Computed values

compound, symmetry, system, theory, result
ordered Mg₀.₅Zn₀.₅Se, "P4̄m2, No. 115", "Co in an interstitial position, chemically ordered alloy", r2SCAN+rVV10, minimum Co–Se interatomic distance in charge state +2 2.42 Å; minimum Co–Se interatomic distance in charge state +1 2.29 Å; minimum Co–Se interatomic distance in charge state 0 2.30 Å
paraguanajuatite (Bi₂Se₃), -, Co in an interstitial position, r2SCAN+rVV10, minimum Co–Se interatomic distance in charge state +2 2.32 Å; minimum Co–Se interatomic distance in charge state +1 2.66 Å